DFT results

* rhombohedral Y2SnBi (R-3m, No. 166): DFT-r2SCAN calculated band gap 0.00 eV
* tetragonal LaFeSiH (P4/mmm, No. 123): DFT-r2SCAN formation energy -0.59 eV atom⁻¹
* trigonal MgNH (P-3m1, No. 164), non-spin-polarized: DFT-r2SCAN density ρ 1.92 g/cm3, energy of cohesion 3.65 eV atom⁻¹
* monoclinic MgV8O20 (Pm, No. 6): r2SCAN+rVV10 (remark: the magnetic order is undecided) magnetic moment 0.07 μB/atom
* orthorhombic Tl2NpO6 (Pbcn, No. 60): DFT-r2SCAN (remark: the magnetic order is undecided) maximum local magnetic moment 0.99 Bohr magnetons, saturation magnetization 0.00 T, lowest energy among non-FM spin configurations, referenced to FM -1 meV per magnetic atom
* monoclinic Cu3ZnO4 (Pm, No. 6): DFT-r2SCAN density ρ 6.51 g/cm3, energy relative to competing phases 72 meV/atom, energy of cohesion 3.98 eV atom⁻¹
* trigonal In2RuO6 (P-31m, No. 162): DFT-r2SCAN mean atomic volume 11.7 Å^3/atom
* skutterudite CoAs3 (310) (Im-3, No. 204), non-spin-polarized: DFT-r2SCAN (remark: may be polar) specific surface energy 1.36 J/m^2
* monoclinic CrTaO4F3 (Cc, No. 9): DFT-HSE06 calculated minimum direct band gap 4.01 eV
* monoclinic Y2NiSiO6 (P2_1/c, No. 14): r2SCAN+U (remark: the magnetic order is undecided) magnetic moment 0.00 μB/atom
* monoclinic Li3YCo2Zr2N6 (Cm, No. 8): DFT-r2SCAN formation energy -1.02 eV atom⁻¹
* orthorhombic CoNi2B3 (Cmcm, No. 63): DFT-r2SCAN magnetic moment 0.00 μB/atom
* RhZrTe4 (P2/m): r2SCAN+rVV10 density ρ 7.00 g/cm3, energy of cohesion 4.25 eV atom⁻¹, total density of states (TDOS) at EF 0.473 per eV per atom
* rhombohedral TlBiTe2 (R-3m, No. 166): DFT-r2SCAN formation energy -0.36 eV atom⁻¹
* tetragonal CuGa3P2S2 (001) (P-4m2, No. 115): r2SCAN+rVV10 specific surface energy 0.59 J/m^2
* Co2Zr2TaN5 (P-1): DFT-r2SCAN calculated band gap 0.00 eV